Relaxed structures from a DFT study of the gas-phase silylation Ni(dmap)2 + Si2H6 → Ni(SiH3)(dmap) + SiH3OCH(CH2N(CH3)2)(CH3); dmap: 1-dimethylamino-2-propoxide

They can include metastable forms and fragments. Learned potentials proposed many of the starting structures.

A free molecule (5 C, 15 H, 1 N, 1 Ni, 1 O and 1 Si atoms, triplet), relaxed in ωB97X-D3(BJ):
24
pbc="F F F"
Ni -0.451 -1.228 -0.986
C -2.394 0.05 2.291
H -2.187 0.838 3.035
H -3.208 0.39 1.63
H -2.739 -0.85 2.821
C -1.155 -0.282 1.466
H -0.364 -0.629 2.165
O -1.433 -1.29 0.531
C -0.646 0.957 0.719
H -0.221 1.721 1.398
H -1.496 1.407 0.184
N 0.351 0.557 -0.301
C 1.65 0.235 0.309
H 1.533 -0.584 1.032
H 2.07 1.118 0.826
H 2.349 -0.094 -0.472
C 0.518 1.583 -1.336
H 1.223 1.22 -2.097
H 0.902 2.527 -0.906
H -0.45 1.783 -1.819
Si 1.191 -2.198 -2.373
H 1.827 -1.184 -3.283
H 0.793 -3.326 -3.271
H 2.338 -2.723 -1.563

A free molecule (5 C, 15 H, 1 N, 1 Ni, 1 O and 1 Si atoms, singlet), relaxed in ωB97X-D3(BJ):
24
pbc="F F F"
Ni -0.227 0.825 -1.358
C 2.446 -2.11 -0.809
H 1.762 -2.754 -1.385
H 2.792 -2.662 0.081
H 3.317 -1.887 -1.442
C 1.745 -0.809 -0.428
H 2.467 -0.196 0.156
O 1.317 -0.111 -1.56
C 0.515 -1.075 0.442
H -0.093 -1.855 -0.041
H 0.76 -1.407 1.469
N -0.325 0.155 0.491
C -1.676 -0.164 0.983
H -2.275 0.754 1.041
H -1.618 -0.623 1.987
H -2.164 -0.862 0.291
C 0.285 1.192 1.345
H 1.284 1.444 0.97
H 0.368 0.833 2.387
H -0.344 2.092 1.319
Si -2.189 2.065 -1.49
H -3.431 1.222 -1.492
H -2.374 2.955 -0.29
H -2.342 2.981 -2.666

The products' complex (10 C, 30 H, 2 N, 1 Ni, 2 O and 2 Si atoms, singlet), relaxed in ωB97X-D3(BJ):
47
pbc="F F F"
Ni -0.326 0.52 0.387
C -0.414 0.143 -4.04
H 0.087 0.763 -4.801
H -1.4 0.581 -3.819
H -0.565 -0.867 -4.449
C 0.412 0.06 -2.763
H 1.376 -0.428 -3.006
O -0.266 -0.684 -1.773
C 0.687 1.46 -2.203
H -0.233 2.057 -2.259
H 1.459 1.964 -2.817
N 1.111 1.453 -0.784
C 2.405 0.756 -0.631
H 2.699 0.771 0.427
H 2.328 -0.291 -0.934
H 3.18 1.266 -1.232
C 1.313 2.848 -0.343
H 0.414 3.445 -0.534
H 1.531 2.866 0.733
H 2.158 3.306 -0.889
C 1.833 -2.366 2.199
H 2.454 -1.473 2.376
H 2.36 -3.013 1.483
H 1.724 -2.915 3.149
C 0.477 -1.96 1.627
H -0.105 -2.884 1.435
O 0.61 -1.24 0.434
C -0.3 -1.081 2.603
H 0.378 -0.338 3.053
H -0.749 -1.673 3.423
N -1.361 -0.319 1.894
C -2.38 -1.224 1.325
H -1.921 -1.881 0.577
H -2.84 -1.836 2.122
H -3.153 -0.62 0.835
C -2.001 0.579 2.873
H -2.397 -0.005 3.723
H -1.268 1.307 3.243
H -2.831 1.118 2.403
Si 0.383 -2.189 -1.317
H 1.868 -2.382 -1.246
H 0.202 -2.831 -2.692
H -0.492 -3.131 -0.555
Si -1.791 2.247 0.22
H -3.219 1.789 0.312
H -1.757 3.034 -1.057
H -1.677 3.298 1.288

The products' complex (10 C, 30 H, 2 N, 1 Ni, 2 O and 2 Si atoms, singlet), relaxed in ωB97X-V:
47
pbc="F F F"
Ni -0.336 0.514 0.388
C -0.399 0.155 -4.056
H 0.105 0.785 -4.81
H -1.386 0.592 -3.832
H -0.549 -0.849 -4.479
C 0.424 0.059 -2.777
H 1.39 -0.43 -3.021
O -0.26 -0.694 -1.794
C 0.699 1.454 -2.201
H -0.219 2.057 -2.265
H 1.481 1.96 -2.802
N 1.107 1.436 -0.774
C 2.404 0.739 -0.621
H 2.698 0.753 0.438
H 2.33 -0.309 -0.928
H 3.179 1.254 -1.221
C 1.317 2.833 -0.333
H 0.421 3.437 -0.525
H 1.537 2.851 0.745
H 2.167 3.285 -0.88
C 1.851 -2.332 2.191
H 2.462 -1.428 2.361
H 2.383 -2.974 1.472
H 1.757 -2.88 3.145
C 0.484 -1.945 1.629
H -0.089 -2.881 1.447
O 0.594 -1.227 0.431
C -0.296 -1.072 2.609
H 0.38 -0.324 3.058
H -0.741 -1.666 3.433
N -1.363 -0.316 1.9
C -2.386 -1.233 1.351
H -1.933 -1.898 0.604
H -2.835 -1.838 2.162
H -3.171 -0.638 0.863
C -2.003 0.581 2.883
H -2.392 -0.007 3.736
H -1.271 1.314 3.251
H -2.841 1.117 2.418
Si 0.363 -2.211 -1.348
H 1.845 -2.417 -1.248
H 0.181 -2.858 -2.718
H -0.523 -3.127 -0.566
Si -1.819 2.249 0.203
H -3.247 1.787 0.294
H -1.783 3.032 -1.078
H -1.717 3.31 1.266
